Simulation summary

Within r2SCAN+rVV10, the reaction Si-O + HBr → Si-Br + H-O of one molecule with one Si-O bond in amorphous Si2N2O network (before reaction, with the molecule sitting by one 1.63 Å bond taken as typical, where the attacked silicon bonds to 2 O and 2 N and the departing oxygen bridges 2 Si at 135°) (remark: a learned potential made the glass) is found to have an atoms-in-molecules (AIM) charge on the Si undergoing attack of 3.17 e, a Bader charge q(O) of the leaving atom of -1.64 e, an AIM charge on the bromine atom from the reactant molecule of -0.13 e and a net Bader charge on the transferring H of 0.12 e.
Within r2SCAN+rVV10, the reaction Si-OH + H2O → Si-OH + H2O of one molecule with one Si-OH bond in SiO2 glass with six Si atoms per OH group (represented by Si36O75H6) (at one 1.62 Å bond picked for a low product, with the attacked Si bonded to 4 O, and the leaving O to 1 H and 1 Si at an angle of 116° to the bond, at the transition state) (remark: the glass is a bond-switching model; leaves out any barrier to the bond's final parting) is found to have an atoms-in-molecules (AIM) charge on the Si undergoing attack of 3.27 e, a Bader charge q(O) of the leaving atom of -1.38 e, an AIM charge on the oxygen atom from the reactant molecule of -1.39 e and a net Bader charge on the transferring H of 0.64 e.
Within r2SCAN+rVV10, the reaction Si-O + HF → Si-F + H-O of one molecule with one Si-O bond in amorphous SiO2 (densified) (at one 1.64 Å bond picked for a low product, with the attacked Si bonded to 4 O, and the leaving O to 2 Si at an angle of 123° to the bond, at the transition state) (remark: the glass is a bond-switching model; a higher saddle may lie on the way) is found to have an atoms-in-molecules (AIM) charge on the Si undergoing attack of 3.27 e, a Bader charge q(O) of the leaving atom of -1.57 e, an AIM charge on the fluorine atom from the reactant molecule of -0.80 e and a net Bader charge on the transferring H of 0.70 e.
The reaction Si-N + H2O → Si-OH + H-N of one molecule with one Si-N bond in amorphous Hf2Si2O5N2 network (at one 1.69 Å bond picked for a low transition state, with the attacked Si bonded to 3 O and 1 N, and the leaving N to 1 Si and 3 Hf at angles of 95°, 97° and 138° to the bond, at the transition state) was studied in r2SCAN+rVV10 (remark: a learned potential made the glass; other bonds change too; the attacked bond doesn't fully break), where its atoms-in-molecules (AIM) charge on the Si undergoing attack equals 3.18 e, its Bader charge q(N) of the leaving atom equals -1.94 e, its AIM charge on the oxygen atom from the reactant molecule equals -1.29 e and its net Bader charge on the transferring H equals 0.57 e.
Within r2SCAN+rVV10, the reaction Si-H + HBr → Si-Br + H2 of one molecule with one Si-H bond in hydrogenated amorphous silicon carbonitride (SiCN:H) with 39% H (modelled as Si36N22C28H54) (at one 1.5 Å bond picked for a low transition state, with the attacked Si bonded to 1 H, 1 N and 2 C, and the leaving H to 1 Si, at the transition state) (remark: the glass is a bond-switching model; the highest of 2 saddles) is found to have an atoms-in-molecules (AIM) charge on the Si undergoing attack of 2.80 e, a Bader charge q(H) of the leaving atom of -0.17 e, an AIM charge on the bromine atom from the reactant molecule of -0.74 e and a net Bader charge on the transferring H of 0.13 e.
Within r2SCAN+rVV10, the reaction Si-H + HF → Si-F + H2 of one molecule with one Si-H bond in silicon-rich a-SiN:H ([H] = 13 at.%, cell composition Si52N56H16) (at one 1.49 Å bond picked for a low transition state, with the attacked Si bonded to 1 H, 2 N and 1 Si, and the leaving H to 1 Si, in the product) (remark: the glass is a bond-switching model) is found to have an atoms-in-molecules (AIM) charge on the Si undergoing attack of 2.35 e and an AIM charge on the fluorine atom from the reactant molecule of -0.86 e.
The reaction Si-O + H2O → Si-OH + H-O of one molecule with one Si-O bond in amorphous MgSiO3 network (at one 1.6 Å bond picked for a low transition state, with the attacked Si bonded to 4 O, and the leaving O to 1 Si and 3 Mg at angles of 116°, 118° and 139° to the bond, before the molecule comes) was studied in r2SCAN+rVV10 (remark: a learned potential made the glass), where its atoms-in-molecules (AIM) charge on the Si undergoing attack equals 3.22 e and its Bader charge q(O) of the leaving atom equals -1.64 e.
Within r2SCAN+rVV10, the reaction Si-C + H2O → Si-OH + H-C of one molecule with one Si-C bond in amorphous Si42C10O64 cell representing H-free SiOC with 9 at.% C (at one 1.89 Å bond picked as typical, with the attacked Si bonded to 3 O and 1 C, and the leaving C to 4 Si at angles of 107°, 114° and 117° to the bond, at the transition state) (remark: the glass is a bond-switching model) is found to have an atoms-in-molecules (AIM) charge on the Si undergoing attack of 3.17 e, a Bader charge q(C) of the leaving atom of -2.47 e, an AIM charge on the oxygen atom from the reactant molecule of -1.35 e and a net Bader charge on the transferring H of 0.36 e.
Within r2SCAN+rVV10, the reaction Si-CH3 + NH3 → Si-NH2 + CH4 of one molecule with one Si-CH3 bond in organosilicate glass (SiCOH) with two methyl groups to three Si (modelled as Si27C18O45H54) (at one 1.83 Å bond picked for a low transition state, with the attacked Si bonded to 3 O and 1 C, and the leaving C to 3 H and 1 Si at angles of 110°, 110° and 113° to the bond, in the product) (remark: the glass is a bond-switching model) is found to have an atoms-in-molecules (AIM) charge on the Si undergoing attack of 3.23 e and an AIM charge on the nitrogen atom from the reactant molecule of -1.65 e.
Within r2SCAN+rVV10, the reaction Si-Si + HF → Si-F + H-Si of one molecule with one Si-Si bond in H12Si108 model of a-Si:H with 10% H (at one 2.45 Å bond picked for a low transition state, with the attacked Si bonded to 4 Si, and the leaving Si to 4 Si at angles of 102°, 114° and 118° to the bond, in the product) (remark: a learned potential made the glass) is found to have an atoms-in-molecules (AIM) charge on the Si undergoing attack of 0.55 e, a Bader charge q(Si) of the leaving atom of 0.65 e, an AIM charge on the fluorine atom from the reactant molecule of -0.91 e and a net Bader charge on the transferring H of -0.63 e.
The reaction Si-O + HF → Si-F + H-O of one molecule with one Si-O bond in amorphous Si4O5N2 network (final state, one site selected for a low TS, site geometry: d(Si–O) = 1.64 Å, ∠Si–O–Si = 125°, neighbors: 3 O + 1 N (attacked Si), 2 Si (leaving O)) was studied in r2SCAN+rVV10 (remark: a learned potential made the glass; the attacked bond doesn't fully break), where its atoms-in-molecules (AIM) charge on the Si undergoing attack equals 3.24 e, its Bader charge q(O) of the leaving atom equals -1.52 e, its AIM charge on the fluorine atom from the reactant molecule equals -0.86 e and its net Bader charge on the transferring H equals 0.69 e.
The reaction Si-N + NH3 → Si-NH2 + H-N of one molecule with one Si-N bond in a-SiBCN containing 8 at.% H (Si28B24N54C8H10 cell) (at one 1.67 Å bond picked as typical, with the attacked Si bonded to 3 N and 1 C, and the leaving N to 3 Si at angles of 124° and 140° to the bond, in the product) was studied in r2SCAN+rVV10 (remark: the glass is a bond-switching model; other bonds change too; the attacked bond doesn't fully break), where its atoms-in-molecules (AIM) charge on the Si undergoing attack equals 3.02 e, its Bader charge q(N) of the leaving atom equals -2.06 e, its AIM charge on the nitrogen atom from the reactant molecule equals -1.58 e and its net Bader charge on the transferring H equals 0.45 e.
The reaction Si-O + NH3 → Si-NH2 + H-O of one molecule with one Si-O bond in a-SiOCN containing 11 at.% H (Si40O40N18C10H14 cell) (at one 1.63 Å bond picked as typical, with the attacked Si bonded to 1 O, 2 N and 1 C, and the leaving O to 2 Si at an angle of 114° to the bond, at the transition state) was studied in r2SCAN+rVV10 (remark: the glass is a bond-switching model), where its atoms-in-molecules (AIM) charge on the Si undergoing attack equals 3.00 e, its Bader charge q(O) of the leaving atom equals -1.51 e, its AIM charge on the nitrogen atom from the reactant molecule equals -1.53 e and its net Bader charge on the transferring H equals 0.60 e.
Within r2SCAN+rVV10, the reaction Si-H + HCl → Si-Cl + H2 of one molecule with one Si-H bond in hydrogenated amorphous silicon carbide (SiC:H) with 42% H (modelled as Si40C44H60) (at one 1.48 Å bond picked as typical, with the attacked Si bonded to H at 1.48, C at 1.85, C at 1.87 and C at 1.89 Å, and the leaving H to 1 Si, at the transition state) (remark: the glass is a bond-switching model) is found to have an atoms-in-molecules (AIM) charge on the Si undergoing attack of 2.70 e, a Bader charge q(H) of the leaving atom of -0.28 e, an AIM charge on the chlorine atom from the reactant molecule of -0.64 e and a net Bader charge on the transferring H of 0.14 e.
The reaction Si-O + HCl → Si-Cl + H-O of one molecule with one Si-O bond in organosilicate glass (SiCOH) with one methyl group to each Si (modelled as Si22C22O33H66) (at one 1.64 Å bond picked for a low transition state, with the attacked Si bonded to O at 1.62, O at 1.64, O at 1.65 and C at 1.84 Å, and the leaving O to 2 Si at an angle of 127° to the bond, at the transition state) was studied in r2SCAN+rVV10 (remark: the glass is a bond-switching model), where its atoms-in-molecules (AIM) charge on the Si undergoing attack equals 3.04 e, its Bader charge q(O) of the leaving atom equals -1.51 e, its AIM charge on the chlorine atom from the reactant molecule equals -0.76 e and its net Bader charge on the transferring H equals 0.66 e.
Within r2SCAN+rVV10, the reaction Si-O + NH3 → Si-NH2 + H-O of one molecule with one Si-O bond in organosilicate glass (SiCOH) with CH3/Si = 1/3 (Si30C10O55H30 model) (at a representative 1.6 Å Si–O bond, attacked Si coordinated by 4 O, leaving O by 2 Si, Si–O–Si angle 153°, before adsorption of the molecule) (remark: the glass is a bond-switching model) is found to have an atoms-in-molecules (AIM) charge on the Si undergoing attack of 3.27 e and a Bader charge q(O) of the leaving atom of -1.65 e.
The reaction Si-N + H2S → Si-SH + H-N of one molecule with one Si-N bond in amorphous Si3N4 (at one 1.82 Å bond picked for a low transition state, with the attacked Si bonded to 4 N, and the leaving N to 3 Si at angles of 90° and 134° to the bond, before the molecule comes) was studied in r2SCAN+rVV10 (remark: a learned potential made the glass), where its atoms-in-molecules (AIM) charge on the Si undergoing attack equals 3.05 e and its Bader charge q(N) of the leaving atom equals -2.28 e.
The reaction Si-H + NH3 → Si-NH2 + H2 of one molecule with one Si-H bond in hydrogenated amorphous silicon carbonitride (SiCN:H) with 21% H (modelled as Si46N32C26H28) (at one 1.49 Å bond picked as typical, with the attacked Si bonded to 1 H, 1 N and 2 C, and the leaving H to 1 Si, at the transition state) was studied in r2SCAN+rVV10 (remark: the glass is a bond-switching model; the highest of 2 saddles; a higher saddle may lie on the way), where its atoms-in-molecules (AIM) charge on the Si undergoing attack equals 2.78 e, its Bader charge q(H) of the leaving atom equals -0.60 e, its AIM charge on the nitrogen atom from the reactant molecule equals -1.46 e and its net Bader charge on the transferring H equals 0.48 e.
The reaction Si-O + H2O → Si-OH + H-O of one molecule with one Si-O bond in fluorosilicate glass (SiOF) with 7% F (modelled as Si36F8O68) (at one 1.62 Å bond picked for a low transition state, with the attacked Si bonded to 1 F and 3 O, and the leaving O to 2 Si at an angle of 135° to the bond, before the molecule comes) was studied in r2SCAN+rVV10 (remark: the glass is a bond-switching model), where its atoms-in-molecules (AIM) charge on the Si undergoing attack equals 3.28 e and its Bader charge q(O) of the leaving atom equals -1.63 e.
Within r2SCAN+rVV10, the reaction Si-O + H2O → Si-OH + H-O of one molecule with one Si-O bond in amorphous HfSiO4 network (at one 1.61 Å bond picked as typical, with the attacked Si bonded to 4 O, and the leaving O to 1 Si and 2 Hf at angles of 96° and 159° to the bond, in the product) (remark: a learned potential made the glass; other bonds change too; the attacked bond doesn't fully break) is found to have an atoms-in-molecules (AIM) charge on the Si undergoing attack of 3.24 e, a Bader charge q(O) of the leaving atom of -1.44 e, an AIM charge on the oxygen atom from the reactant molecule of -1.37 e and a net Bader charge on the transferring H of 0.66 e.
Within r2SCAN+rVV10, the reaction Si-O + HF → Si-F + H-O of one molecule with one Si-O bond in amorphous Al2SiO5 network (at one 1.58 Å bond picked for a low transition state, with the attacked Si bonded to 4 O, and the leaving O to 1 Si and 1 Al at an angle of 142° to the bond, with the molecule beside it, before it reacts) (remark: a learned potential made the glass) is found to have an atoms-in-molecules (AIM) charge on the Si undergoing attack of 3.24 e, a Bader charge q(O) of the leaving atom of -1.62 e, an AIM charge on the fluorine atom from the reactant molecule of -0.80 e and a net Bader charge on the transferring H of 0.74 e.
The reaction Si-O + H2O → Si-OH + H-O of one molecule with one Si-O bond in hybrid organosilica glass (SiCOH) with CH2 substituted for one in four bridging oxygens (simulation cell Si32C16O48H32) (before reaction, with the molecule sitting by one 1.64 Å bond taken as typical, where the attacked silicon bonds to 2 O and 2 C and the departing oxygen bridges 2 Si at 131°) was studied in r2SCAN+rVV10 (remark: the glass is a bond-switching model), where its atoms-in-molecules (AIM) charge on the Si undergoing attack equals 3.03 e, its Bader charge q(O) of the leaving atom equals -1.64 e, its AIM charge on the oxygen atom from the reactant molecule equals -1.29 e and its net Bader charge on the transferring H equals 0.63 e.
Within r2SCAN+rVV10, the reaction Si-O + HF → Si-F + H-O of one molecule with one Si-O bond in non-crystalline SiOₓ of composition x = 1.75 (Si40O70 cell) (in the final state of the reaction at Si in 4-fold O coordination, cleaving a typical 1.62 Å bond to O that linked 2 Si at an angle of 135°) (remark: the glass is a bond-switching model; the attacked bond doesn't fully break) is found to have an atoms-in-molecules (AIM) charge on the Si undergoing attack of 3.28 e, a Bader charge q(O) of the leaving atom of -1.50 e, an AIM charge on the fluorine atom from the reactant molecule of -0.86 e and a net Bader charge on the transferring H of 0.67 e.
Within r2SCAN+rVV10, the reaction Si-H + H2 → Si-H + H2 of one molecule with one Si-H bond in a-SiN:H ([H] = 20 at.%, cell composition Si44N62H26) (at one 1.45 Å bond picked as typical, with the attacked Si bonded to 1 H and 3 N, and the leaving H to 1 Si, at the transition state) (remark: the glass is a bond-switching model; a higher saddle may lie on the way) is found to have an atoms-in-molecules (AIM) charge on the Si undergoing attack of 2.94 e, a Bader charge q(H) of the leaving atom of -0.44 e, a Bader charge of the molecule-derived attacking H of -0.67 e and a net Bader charge on the transferring H of 0.30 e.